Calculated properties

r2SCAN+rVV10 predicts that ZrO2:Ca (Pca2₁, 3.12% cation-site substitution, 1.56% of O sites vacant for charge balance) ((001) film at +3% biaxial strain, one quasi-random Zr31CaO63 cell) has an average Bader charge of Ca of 1.59 e, an average Bader charge of Zr of 2.69 e and an average Bader charge of O of -1.35 e.
r2SCAN+rVV10 gives the P21/c monoclinic phase of HfO2 with Ca dopants at 3.12% of cation sites and charge-neutralizing O vacancies at 1.56% of sites (clamped to the polar phase's (111) plane at -2% biaxial strain, in its own lowest orientation, one quasi-random Hf31CaO63 cell) (remark: the monoclinic phase is strongly distorted) an average Bader charge of Ca of 1.57 e, an average Bader charge of Hf of 2.72 e and an average Bader charge of O of -1.36 e.